Simulation summary

interstitial hydrogen in amorphous indium silicon oxide (In:Si = 14:1) by r²SCAN (remark: a learned potential made the glass; probably too shallow; leaves out levels buried in the valence band) → standard deviation among sites of the filled Kohn-Sham level of hydrogen, charge state -1 0.16 eV
H_i defect in amorphous In-Mg-Zn oxide, cation ratio In:Mg:Zn = 3:1:2 by DD-PBE0 (remark: a learned potential made the glass; leaves out levels buried in the valence band) → standard deviation among sites of the filled Kohn-Sham level of hydrogen, charge state -1 0.13 eV